Simulation summary

When In$_4$PAsSb$_2$ (#160) (+2% equibiaxial strain in (0001)) is calculated with SevenNet-0 (machine-learned potential), the total energy per atom referenced to zero strain is 4.555 meV per atom and the mean biaxial stress (tension positive) is 1.138 GPa. When Ta$_2$O$_5$ (tantalum pentoxide) (#59) (+0.75% uniaxial deformation along [010]) is calculated with PET-OMAD-S (machine-learned potential) (remark: doubtful), the total energy per atom referenced to zero strain is 0.575 meV per atom and the uniaxial tensile stress (negative in compression) is 1.824 GPa. When YSc$_2$N$_3$ (#123) ((100)-plane biaxial strain: +1.5%, cell clamped out of plane) is calculated with LDA, the total energy per atom referenced to zero strain is 7.835 meV per atom and the mean biaxial stress (tension positive) is 7.166 GPa. When ZnTe (F-43m) (-1.5% uniaxial strain along [110]) is calculated with PBE+D3(BJ), the total energy per atom referenced to zero strain is 1.503 meV per atom and the uniaxial tensile stress (negative in compression) is -0.995 GPa.